crystal  system  method  remark  XPS binding energy of O 1s with respect to the Fermi level, calibrated to a single experimental line [eV]
HfO2 (amorphous) contacted on both sides by Ti3AlC(001)  O atom (bonded to 4 Hf at 2.09 to 2.55 Å and 1 Ti at 2.42 Å; 2.4 Å into the amorphous HfO2 from the electrode's outer plane) in a stack  LAK ΔSCF on r²SCAN geometries  atoms' shifts narrowly missed their lab check; one small model of the interface; the stack's own moments are left out; the oxide's binding energies are probably too high  532.11